[rev-vdW-DF2] (CH3)3CN adlayer/β-Mo2N(001) (Mo/N-terminated), A = 1.08 nm² (remark: not checked against measurements): mean formation energy per adsorbate (0.9 per nm², against CH4(g), NH3(g) and H2(g)) = 1.38 eV, mean formation energy per adsorbate (1.9 per nm², against CH4(g), NH3(g) and H2(g)) = 1.42 eV, mean formation energy per adsorbate (2.8 per nm², against CH4(g), NH3(g) and H2(g)) = 1.74 eV, mean formation energy per adsorbate (3.7 per nm², against CH4(g), NH3(g) and H2(g)) = 1.87 eV
[DFT-LDA] wurtzite AlN with Mg on 25% of the cation sites and Zr on 25% of the cation sites, stress-free, one quasi-random Al24Mg12Zr12N48 cell, uniform polarization reversal through the layered hexagonal structure (remark: not checked against measurements): switching barrier = 18.9 meV per formula unit, energy of the reversed state relative to the start, with the dopants left in place = -3.2 meV per formula unit, spontaneous polarization (half the charge switched along c) = 94.2 μC/cm²
[HSE06 (partly with r2SCAN force constants) + T-matrix and Boltzmann transport] 4H-SiC (P63mc), F on C's site, 4H polytype, hexagonal (h) C site, charge -1, F relaxed off the site, no free-carrier scattering, 1e20 defects/cm³, averaged over directions (remark: the same calculation in r2SCAN missed its lab check on dopants that give free carriers; the defect's scattering is probably a little low; from a small supercell, whose images affect the defect strongly): lattice thermal conductivity at 300 K (free paths limited by boundaries to 20 nm) = 23.3 W/(m K), lattice thermal conductivity at 300 K (free paths limited by boundaries to 100 nm) = 45.0 W/(m K), lattice thermal conductivity at 300 K (free paths limited by boundaries to 1000 nm) = 75.5 W/(m K)
[rev-vdW-DF2//r2SCAN+rVV10] clean W(110), bis(cyclopentadienyl)dihydridomolybdenum adsorbed on a full inhibitor layer of butanethiol (bound by BuSH → C4H9* + S* + ½ H2; 2.7 per nm²), supercell area of 1.48 nm² (remark: not checked against measurements): molecular adsorption energy (negative if bound) = -0.64 eV